Calculated properties

Crystal  Symmetry  Case  Method  Remark  Result
gaseous RhO3  -  name: rhodium trioxide  binary-encounter-Bethe (BEB) theory on G0W0 levels//ωB97X-D3(BJ)  not checked against measurements; spin-contaminated  total electron-impact ionization cross section at 100 eV 9.15 Å²; total electron-impact ionization cross section at 200 eV 8.01 Å²; total electron-impact ionization cross section at 500 eV 5.10 Å²; total electron-impact ionization cross section at 1000 eV 3.20 Å²
InAlP2  P-4m2  Re on In's site  r2SCAN with HSE06 band edges  -  lowest stable net charge -1 e
gaseous CH3CO  -  name: acetyl radical  G0W0@ωB97X-D3(BJ)//ωB97X-D3(BJ)  not checked against measurements  binding energy of occupied level 7, counted from the highest, with levels of like energy grouped 16.5 eV; binding energy of occupied level 8, counted from the highest, with levels of like energy grouped 18.1 eV; binding energy of occupied level 9, counted from the highest, with levels of like energy grouped 18.8 eV; binding energy of occupied level 10, counted from the highest, with levels of like energy grouped 24.7 eV; binding energy of occupied level 11, counted from the highest, with levels of like energy grouped 33.5 eV
c-BN  -  titanium-for-boron substitution (Ti_{B}), charge -1, spin 1, about Td symmetry, nucleus: N with 3 B at 1.49 Å and 1 Ti at 1.89 Å, 1.89 Å from the atom with the most spin, mean of 4 alike  r2SCAN on HSE06 geometries  -  ¹⁴N NQCC -3.22 MHz; Voronoi atomic spin population ρ 0.037 electrons
O vacancy with added NH near the interface of Al2O3 on GaN(0001)  -  0.8 Å into the amorphous Al2O3 from interface 1, the Ga face, (0001), of GaN against Al2O3  HSE06  one site in one model; not checked against measurements  binding energy of NH at the defect relative to a free NH radical (positive if bound), same charge +1 before and after 4.01 eV; binding energy of NH at the defect relative to a free NH radical (positive if bound), same charge 0 before and after 6.10 eV; NH dissociation energy to the free NH radical, Fermi level at the conduction-band edge of GaN 6.10 eV
amorphous In-Ga-Zn oxide (In:Ga:Zn = 1:4:1)  -  Ga atom (with a share of the trapped electrons; neighbours O at 1.86, 1.93 and 2.08 Å; nearest metal Ga at 2.42 Å; 3.12 Å from the defect) at an O vacancy holding one H (charge -1; as H on metal; the missing O was bonded to 2 Ga; nearest metals Ga at 1.9 Å, Ga at 2.3 Å, Zn at 2.6 Å, Ga at 2.9 Å and Zn at 3.0 Å)  r²SCAN  such values missed their lab check; a learned potential made the glass; metals trap two of the electrons, and in HSE06 such forms are almost never as stable as charge +1  C_Q(⁷¹Ga) 35.2 MHz; asymmetry parameter η of the electric field gradient tensor 0.34
amorphous Ga-Zn-O with Ga:Zn = 1:2  -  Zn atom (bonded to 5 O; 3.83 Å from the defect) at an O vacancy (charge +2; the missing O was bonded to 1 Ga and 3 Zn; nearest metals Ga at 2.1 Å, Zn at 2.3 Å, Zn at 2.4 Å, Zn at 2.5 Å and Zn at 3.2 Å)  HSE06 on r2SCAN geometries  such values missed their lab check; a learned potential made the glass  ⁶⁷Zn NQCC (C_Q) -25.2 MHz
HfC  Fm-3m  vacancy-mediated titanium diffusion, on Hf's site, paired with a vacancy of Hf  HSE06 on r2SCAN geometries  not checked against measurements; a lower path may be missing; a hybrid on so coarse a k-mesh is unreliable in a metal; activation energies built on it missed their lab check  migration barrier in all three dimensions 5.96 eV; highest saddle-point energy for solute jumps, relative to the most stable solute–vacancy pair 5.96 eV
diamond-cubic Ge  Fd-3m  tungsten at a substitutional site (W_{Ge}), at the measured lattice, charge -1, spin 1/2, about D2d symmetry, nucleus: W with 4 Ge at 2.44 to 2.45 Å, part of the defect and with the most spin  DD-PBE0 on HSE06 geometries  transition-metal guests' couplings missed their lab check; much of the isotropic part may be the PAW potential's error; the PAW potential made test molecules' isotropic parts too large; the orbital term is left out, and may be large; the isotropic part lacks core polarization  isotropic hyperfine parameter a for ¹⁸³W -44.2 MHz
hydroxylated monoclinic HfO2(-111) slab carrying 2.3 bridging and 2.3 terminal OH groups per square nanometer  -  band of the bend of OH bonded to two Hf (the 2nd highest in wavenumber of 4 such; one mode per cell) at the reacting site after the step O-H* + SiCl4 → O-SiCl3* + HCl, 1.3 nm² cell  r2SCAN+rVV10  such values missed their lab check in r2SCAN+rVV10; the product may have lower forms  harm. freq. 990 1/cm; vibrational wavenumber in the harmonic approximation with hydrogen exchanged for deuterium 721 1/cm
B3 AlAs  -  oxygen-for-arsenic substitution complexed with a carbon-for-arsenic substitution (O_{As}–C_{As}), charge 0, Cs symmetry, local vibrational mode: the 5th highest of 12 found about its light atoms  r²SCAN  further local modes may be missing  harm. freq. 452 1/cm; ω_harm (¹⁶O→¹⁸O at defect O) 434 1/cm
Mo  Im-3m  ordered alloy formed by replacing 1 out of every 16 Mo atoms with Cu, neutral Mo15Cu cell of symmetry Pm-3m  RPBE  -  lattice constant a_avg expressed for the parent unit cell 3.166 Å
ZrC  Fm-3m  in tension along [100], other stresses relaxed  r²SCAN  past the first instability in r2SCAN  true stress at 10% tensile strain 25.4 GPa; true stress at 12.5% tensile strain 27.9 GPa; true stress at 15% tensile strain 29.5 GPa; true stress at 17.5% tensile strain 30.4 GPa; true stress at 20% tensile strain 30.7 GPa; true stress at 22.5% tensile strain 30.6 GPa
MgZnO2 in space group Pmc2₁ doped to 2.6×10²¹ cm⁻³ with Ce on the Mg sublattice (12.5% of sites)  -  ordered alloy, periodic array of neutral dopants, at the undoped r2SCAN lattice, no spin-orbit coupling  LAK on r2SCAN geometries  not checked against measurements; the Fermi level is uncertain  EF − EC 1.371 eV
clean monoclinic ZrO2(001)  -  ordered monolayer of C6H6O (R-OH → RO* + H*, R = phenyl, H* on a surface anion), 3.73 molecules per nm², 1 per cell  rev-vdW-DF2  this kind of calculation missed its lab check  monolayer thickness (top atom of the uncoated surface to top atom of the molecules, excluding H) 4.5 Å
O vacancy filled by one H in amorphous In-Sn-Zn oxide, In:Sn:Zn atomic ratio 4:1:1  -  mean over sites  HSE06 + transition-state theory with r2SCAN prefactors  a learned potential made the glass; not checked against measurements; in r2SCAN it would probably ionise first at some sites  log10(k/s⁻¹) for the lowest-barrier M–H → hydroxyl conversion at 100 °C, q = +1 1.3; log10(k/s⁻¹) for the lowest-barrier M–H → hydroxyl conversion at 250 °C, q = +1 4.8; log10(k/s⁻¹) for the lowest-barrier M–H → hydroxyl conversion at 400 °C, q = +1 6.7